formula  system  theory  remark  shortest distance from the molecule's C to the surface's Hf [Å]  adsorbate net charge from Bader analysis [e]
bare a-HfO₂  (1-ethyl-1,4-cyclohexadiene)(ethylbenzene)ruthenium adsorbed, 1.19 nm² periodic slab model  r2SCAN+rVV10  one patch of a glass that a learned potential made  2.60  0.12